a 2-atom Rh cluster on a free monolayer of MoS2, with one top S in 16 missing, lowest heaped or upright form
functional: r²SCAN+rVV10
shortest Rh-Rh distance within the cluster: 2.34 Å
shortest distance to a surface S atom: 2.25 Å
net Bader charge on the cluster: 0.29 e
net Hirshfeld spin moment on the cluster: 3.2 μB
adhesion energy against the free cluster frozen in this shape (positive if bound): 2.55 eV

gas-phase ligand-exchange reaction MoOCl4 + Zn(C2H5)2 → MoO(C2H5)Cl3 + Zn(C2H5)Cl
functional: ωB97M-V//ωB97X-D3(BJ) (ωB97X-V for some structures)
remark: not checked against measurements
activation enthalpy at 298 K (from separated reactants, singlet path): -19.9 kJ/mol

Ru (0001), bare, reaction [C2H2N3]H* + HfCp(NMe2)3 → [C2H2N3]Hf(C5H5)(NMe2)2* + HNMe2 (HfCp(NMe2)3 = (cyclopentadienyl)tris(dimethylamido)hafnium) at a full inhibitor layer of 1,2,4-triazole (bound by triazole → C2H3N3*; 3.8 per nm²), surface cell area 1.57 nm²
functional: rev-vdW-DF2//r²SCAN+rVV10
remark: not checked against measurements
transition-state energy (relative to the separated reactants): 0.96 eV
activation barrier (from the adsorbed state): 1.72 eV
reaction energy (from the separated reactants to the adsorbed products): 0.25 eV
reaction energy (from the separated reactants to the separated products): 0.64 eV

clean Si(100)-p(2×2) surface with asymmetric dimers, surface Si atom (bonded to 3 Si, and to O of the adsorbate; 0.5 Å below the adsorbate-free surface's top heavy atom) beside intact adsorbed EtOH, adsorbate coverage of 0.85 per nm²
functional: r²SCAN on r²SCAN+rVV10 geometries
Bader charge of Si (ground state): 0.18 e
Bader charge of Si (with the core hole, counting its charge): -0.57 e

gas-phase reaction Al(Me-amd)Cl2 → Al(CH3)Cl2 + CH3NCNCH3, Me-amd: N,N'-dimethylacetamidinate
functional: transition-state theory on CCSD(T)//PBE0-D3(BJ) with Lindemann falloff
remark: the same calculation in ωB97M-V missed its lab check on main-group rates; the saddle lies below the separated products; a bond opens before this saddle, over an unknown barrier
log10 of an upper bound on the rate constant in s⁻¹ (300 °C, in 100 Pa of N2): -10.0

gaseous SnF2Br, name: bromodifluorotin
functional: ωB97X-D3(BJ)
Hirshfeld charge on the Sn atom: 0.66 e
Hirshfeld charge on each F atom: -0.28 e
Hirshfeld charge on the Br atom: -0.10 e
Hirshfeld spin population on the Sn atom: 0.60
Hirshfeld spin population on each F atom: 0.09
Hirshfeld spin population on the Br atom: 0.22

a-InGaZnO4 (low density, 4.75 g/cc), O atom (neighbours Ga at 1.83 Å (which has 4 O), Zn at 1.94 Å (4 O), In at 2.08 Å (4 O)), defect-free quenched configuration #4, spectral broadening 1 eV, measured ZnO peak used as the energy calibration standard
functional: r²SCAN with half a core hole
remark: not checked against measurements; a learned potential made the glass
peak cross-section of the O K-edge absorption (1st of 3 peaks): 1.18 Mb
peak cross-section of the O K-edge absorption (2nd of 3 peaks): 0.96 Mb
peak cross-section of the O K-edge absorption (3rd of 3 peaks): 0.49 Mb

hydrogen interstitial defect in a-In-Ga-O, In/Ga = 2/1, mean over 11 sites with 3 In around the hydroxyl's O
functional: HSE06 hybrid DFT
remark: a learned potential made the glass; not checked against measurements
lowest single-hop barrier (charge +1, the proton moves to another O): 0.70 eV

non-crystalline In-Zn oxide of metal composition In:Zn = 2:1, 48 In atoms, no defects, quench #1
functional: LAK on r²SCAN geometries
remark: such values missed their lab check, which had only other elements; a learned potential made the glass
mean size of the quadrupole coupling C_Q of ¹¹⁵In (over all): 219 MHz
mean size of the quadrupole coupling C_Q of ¹¹⁵In (over the 3 bonded to 4 O): 270 MHz
mean size of the quadrupole coupling C_Q of ¹¹⁵In (over the 19 bonded to 5 O): 243 MHz
mean size of the quadrupole coupling C_Q of ¹¹⁵In (over the 26 bonded to 6 O): 196 MHz

hydroxylated monoclinic HfO2(-111) surface with terminal and bridging OH densities of 2.3 and 2.3 nm⁻², respectively, reaction O-H* + O-ZnEt* → (O)2Zn* + C2H6 (later ligand exchange; following O-H* + ZnEt2 → O-ZnEt* + C2H6; the grafted Zn is bonded to one O and one OH of the surface), 1.31 nm² supercell
functional: transition-state theory on rev-vdW-DF2//r²SCAN+rVV10
remark: r2SCAN+rVV10 missed its lab check on barriers
log10 of the rate constant of crossing the barrier in s⁻¹ (100 °C): -9.4
log10 of the rate constant of crossing the barrier in s⁻¹ (200 °C): -4.8
log10 of the rate constant of crossing the barrier in s⁻¹ (300 °C): -1.8
log10 of the rate constant of crossing the barrier in s⁻¹ (400 °C): 0.3

amorphous In-Zn oxide (In:Zn = 1:3), Zn atom (bonded to 3 O and 1 H; to 3 O without the defect; 1.65 Å from the defect) at interstitial H (charge -1; as H on metal; nearest metals Zn at 1.6 Å, Zn at 1.7 Å, In at 2.7 Å, Zn at 2.7 Å and In at 2.8 Å)
functional: HSE06 on r²SCAN geometries
remark: such values missed their lab check; a learned potential made the glass; usually not the lowest form at this charge
quadrupole coupling C_Q of ⁶⁷Zn: 19.1 MHz

LaF3(0001), reaction La* + F* + CH4(g) → La(CH3)* + HF(g) at a top La atom (originally bonded to 9 F), 1.33 nm² cell
functional: rev-vdW-DF2//r²SCAN+rVV10
remark: not checked against measurements
reaction energy of the ligand's uptake: 2.96 eV

coherently strained V on Au(100)
functional: rev-vdW-DF2
remark: the same calculation in r2SCAN+rVV10 missed its lab check on wetting; the program warned about an electronic state
binding energy per atom of the first monolayer against free atoms (positive if bound): 4.39 eV

non-crystalline In–Ga–Zn oxide with [In]:[Ga]:[Zn] = 5:1:6, O atom (of a hydroxyl; neighbours Zn at 2.06 Å (which has 4 O), Zn at 2.11 Å (4 O), In at 2.25 Å (6 O); H at 1.001 Å; 1.0 Å from the defect) at interstitial H (charge +1; as a hydroxyl; nearest metals Zn at 2.4 Å, Zn at 2.5 Å, In at 2.5 Å, Zn at 2.5 Å and Ga at 2.6 Å)
functional: HSE06 on r²SCAN geometries
remark: such values missed their lab check; a learned potential made the glass
quadrupole coupling C_Q of ¹⁷O: 4.63 MHz
field-gradient asymmetry η: 0.62

OH adlayer on Al-terminated Al3Ta(110), supercell area of 1.4 nm²
functional: RPBE//rev-vdW-DF2
remark: not checked against measurements; the surface itself rearranges; at best metastable in rev-vdW-DF2
mean formation energy per adsorbate (20.1 per nm², against H2O(g) and H2(g)): -0.59 eV

AlMe2Cl adsorbed on amorphous Al2O3 with 7.2 OH per nm², coverage 0.90 per nm², intact
functional: HSE06-D3//r²SCAN+rVV10
remark: not checked against measurements; one small patch, and a learned potential made the glass; the surface is metastable, as it has a lower form; a bond of the surface opens
adsorption energy (against half a free [AlMe2Cl]2 molecule): -1.62 eV

non-crystalline In–Ga–Zn oxide with [In]:[Ga]:[Zn] = 3:1:2, In atom (bonded to 6 O; 3.22 Å from the defect) at an O vacancy holding one H (charge -1; as H on metal; the missing O was bonded to 3 In and 1 Zn; nearest metals In at 1.7 Å, In at 2.1 Å, In at 2.5 Å, In at 2.7 Å and Zn at 3.7 Å)
functional: HSE06 on r²SCAN geometries
remark: such values missed their lab check, which had only other elements; a learned potential made the glass; it may ionize in a larger cell; metals trap two of the electrons, and in HSE06 such forms are almost never as stable as charge +1
quadrupole coupling C_Q of ¹¹⁵In: 182 MHz

gas-phase electron-impact dissociative ionization InCl3(PH3) + e⁻ → PH3⁺ + InCl3 + 2e⁻
functional: PBE0-D3(BJ)//ωB97X-D3(BJ)
remark: not checked against measurements
thermochemical threshold energy at 0 K: 10.46 eV

Pca2_1 Hf0.5Zr0.5O2 (100) slab in vacuum (6 cation layers), polarization along c, alternating Hf/Zr cation planes, 26 Å² surface cell with 2 O added per face in a peroxo configuration
functional: one-shot HSE06 on r²SCAN+rVV10 orbitals and geometries
remark: this method missed its lab check; the k-mesh can miss a band edge
ionisation energy (from the bulk band edge, polarization's positive face): 9.72 eV
ionisation energy (from the bulk band edge, polarization's negative face): 9.87 eV

high-angle Σ5 (310)[001] symmetric tilt GB of fcc Ir
functional: RPBE
remark: not checked against measurements
work of separation: 4.09 J/m²

tetragonal PbTiO3(001) film (space group P4mm) between two short-circuited SrO-terminated SrIrO3(001) electrodes, 17 cation planes thick, ending in TiO2, cubic perovskite SrIrO3 strained to fit the film, abrupt single-domain model, at the interface that the polarization points toward
functional: r²SCAN+rVV10
remark: not checked against measurements
areal density of contacts from the film's Ti to the electrode's O: 6.6 per nm²
shortest length of contacts from the film's Ti to the electrode's O: 1.81 Å
mean length of contacts from the film's Ti to the electrode's O: 1.81 Å
areal density of contacts from the film's O to the electrode's Sr: 26.6 per nm²
shortest length of contacts from the film's O to the electrode's Sr: 2.92 Å
mean length of contacts from the film's O to the electrode's Sr: 2.92 Å

copper (space group Fm-3m, No. 225), H interstitial (H_{i}), H at its preferred site, with 6 Cu in its coordination shell
functional: r2SCAN meta-GGA
vibrational energy ħω of H in the fixed host (lowest of three modes): 96 meV
vibrational energy ħω of H in the fixed host (middle of three modes): 96 meV
vibrational energy ħω of H in the fixed host (highest of three modes): 96 meV

clean RuAl(110) surface, surface Ru atom (bonded to 6 Al and 4 Ru, and to C of the adsorbate; 0.1 Å above the adsorbate-free surface's top heavy atom) beside intact adsorbed CF3, adsorbate coverage of 1.00 per nm²
functional: r²SCAN ΔSCF on r²SCAN+rVV10 geometries
remark: its lab check passed, but had no case like this; at best metastable, as a reacted form is lower
core-level Ru 3d5/2 binding-energy shift (relative to the substrate's own line): 0.35 eV
initial-state part of the Ru 3d5/2 shift (relative to the substrate's own line): 0.36 eV
final-state (screening) part of the Ru 3d5/2 shift (relative to the substrate's own line): -0.01 eV

amorphous SiO2 with 4.1 OH per nm², etch step (*O)Si(OH)3 + H2O(g) → *OH + Si(OH)4(g) (H2O breaking the last Si-O back bond, with a neighbouring group of the surface as the proton's relay; once the site has reacted with 2 H2O), at the Si that starts bonded to O at 1.61, O at 1.61, O at 1.63 and O at 1.65 Å, whose 1.63 Å bond breaks, 1.45 nm² cell
functional: transition-state theory on HSE06-D3(BJ)//r²SCAN+rVV10 with a ωB97M-V cluster correction
remark: r2SCAN+rVV10 missed its lab check on barriers; one patch of a glass that a learned potential made; one site of one small amorphous model; the products lie above the transition state; the surface is metastable, as it has a lower form
log10 of the rate of crossing the barrier in s⁻¹ (from the gas at 1 Torr, per free site, 250 °C): -7.8
log10 of the rate of crossing the barrier in s⁻¹ (from the gas at 1 Torr, per free site, 600 °C): -4.5
log10 of the rate constant of crossing the barrier in s⁻¹ (from the adsorbed state, 25 °C): -14.0
log10 of the rate constant of crossing the barrier in s⁻¹ (from the adsorbed state, 250 °C): -3.5
log10 of the rate constant of crossing the barrier in s⁻¹ (from the adsorbed state, 600 °C): 2.1